Calculated properties

Within optB88-vdW, CaCs₂Mn₂Te₄ (C2/m) (remark: doubtful: it includes the strain energy of another functional's geometry) is found to have a formation enthalpy of -0.99 eV/atom.
Within HSE06, BiSbW (C2/m) (remark: doubtful: it includes the strain energy of another functional's geometry) is found to have a formation enthalpy of 0.23 eV/atom.
Within HSE06, PbS₃Se₂Zn₄ (Imm2) is found to have a formation enthalpy of -0.77 eV/atom.
Within rVV10, Sn3Si (I-42d) (remark: doubtful: it includes the strain energy of another functional's geometry) is found to have a formation enthalpy of 0.22 eV/atom.
Within MACE-MPA-0 (machine-learned potential), Ca2MgPt4Ge3 (P-4m2) is found to have a formation enthalpy of -0.83 eV/atom.
Within PBEsol, Co₂Ge₃La₂PbSi₂ (Iba2) is found to have a formation enthalpy of -0.57 eV/atom.
Within vdW-DF-cx, HfTi3Si2C6 (P3m1) (remark: doubtful: it includes the strain energy of another functional's geometry) is found to have a formation enthalpy of -0.13 eV/atom.
Within PBEsol, Al₄As₃N₂Sb (I4̄m2) is found to have a formation enthalpy of -0.38 eV/atom.
Within BEEF-vdW, TiPd2Au4 (C2/m) is found to have a formation enthalpy of -0.29 eV/atom.
ordered Zr₀.₇₅Ti₀.₂₅Pd₃ (P3̄m1) was studied in SevenNet-0 (machine-learned potential), where its formation enthalpy equals -0.76 eV/atom.
MoPd₄ (R3̄m) was studied in RPA@r2SCAN, where its formation enthalpy equals -0.01 eV/atom.
Within r2SCAN, MoPReSb₃ (Cm) is found to have a formation enthalpy of 0.06 eV/atom.
Within PBEsol, O₅Sn₂Zn (C2/c) is found to have a formation enthalpy of -1.53 eV/atom.
Within PBEsol, AsIn₆Sb₅ (Pmmm) is found to have a formation enthalpy of 0.08 eV/atom.
Within PBEsol, ordered Mg₀.₂Cd₀.₄Hg₀.₄Te (R3m) is found to have a formation enthalpy of -0.37 eV/atom.
HfNbO4 (I-4m2) was studied in PBEsol, where its formation enthalpy equals -3.06 eV/atom.
Within HSE06, Cs₂PbS₄Zn₂ (C2/m) (remark: doubtful: it includes the strain energy of another functional's geometry) is found to have a formation enthalpy of -0.97 eV/atom.
C₂N₂Nb₃V (P3m1) was studied in BEEF-vdW, where its formation enthalpy equals -0.62 eV/atom.
HfMg₂O₆P (R3) was studied in AM05 (remark: doubtful: it includes the strain energy of another functional's geometry), where its formation enthalpy equals -2.46 eV/atom.
Au₃Ta (I4/mmm) was studied in r2SCAN+SOC, where its formation enthalpy equals -0.01 eV/atom.
Within HSE06, tantalum monoxide (TaO) (I4̄m2) (remark: doubtful: it includes the strain energy of another functional's geometry) is found to have a formation enthalpy of -1.34 eV/atom.
Within HSE06, As₂AuK₅ (R3̄m) is found to have a formation enthalpy of -0.48 eV/atom.
TaCo4Ge6 (I-42m) was studied in r2SCAN, where its formation enthalpy equals -0.03 eV/atom.
Within HSE06, ordered Mg₀.₅Cd₀.₅Te (Cm) (ordered Cm structure with 54% unlike-atom pairs) is found to have a formation enthalpy of -0.81 eV/atom.